Task: estimate the PBE result for Mn₂FeCo [P4mm, tetragonal] ((110) plane strained biaxially by +0.75%).
Answer: magnetic moment per atom 1.70 Bohr magnetons per atom

Q: What does r²SCAN give for body-centered cubic Co?
A: The magnetic moment per atom is 1.92 Bohr magnetons per atom.
When it is measured, the saturation moment per atom is 1.41 μB (bcc).

Task: estimate the WC result for PdAuSn₂ [P3̄m1, trigonal] (uniaxial [0001] strain of +0.75%).
Answer: density of states N(E) averaged over approximately EF ± 0.2 eV 0.378 states/eV per atom and mean magnitude of the group velocity on the Fermi surface 8.922 10⁵ m/s

Task: estimate the PBEsol result for CrMoB₈ [C2/m, monoclinic] ((010) plane strained biaxially by +3%).
Answer: lattice parameter a 7.647 Å, cell length b 2.854 Å, c-axis lattice parameter 7.622 Å, calculated density 4.731 g/cc, mean NN distance 1.877 Å and shortest bond length from Mo to its first coordination sphere 2.224 Å

Task: estimate the SCAN result for Na₃AlF₆ [Fm3̄m, cubic].
Answer: electron effective mass 0.58 m_0

Q: What does PBE give for hcp Pd [P63/mmc]?
A: The bulk modulus is 168 GPa.
In experiments on Pd (fcc, Fm-3m), the bulk modulus is 195 GPa (0 K).

Task: estimate the PBE result for ordered Fe₃Ge₀.₅Si₀.₅ [P4/mmm, tetragonal] ((001) plane strained biaxially by +1%).
Answer: εzz (z normal to the (001) plane) -1.547 %

Task: estimate the PET-MAD-S 1.6 (machine-learned potential) result for Rb4HCl3 [P4/mmm] (-1% biaxial strain in the (100) plane).
Answer: V/N 34.3 Å^3/atom

Task: estimate the PBEsol result for ordered PbZr₀.₅Hf₀.₅O₃ [Pmm2, orthorhombic].
Answer: calculated density 9.074 g/cc, mean NN distance 2.130 Å, lattice parameter a 4.109 Å, cell length b 8.221 Å, c-axis lattice parameter 4.226 Å and average distance from the Hf site to its 5 nearest neighbors 2.053 Å

Task: estimate the LDA result for Li₂Mg₃As₂Se [P4/mmm, tetragonal] (remark: doubtful: it includes the strain energy of another functional's geometry).
Answer: formation energy per atom -0.73 eV atom⁻¹

Q: What does PET-MAD-S 1.6 (machine-learned potential) give for ordered KCd₀.₅Zn₀.₅P [P6̄m2, hexagonal] (remark: without LO-TO splitting)?
A: The highest Γ-point phonon frequency is 322 cm^-1.

Task: estimate the PBEsol result for SnGe₂Te₃ [P3m1, trigonal].
Answer: wavenumber of the lowest-lying optical phonon at the Brillouin zone centre (negative if imaginary) 54.17 cm^-1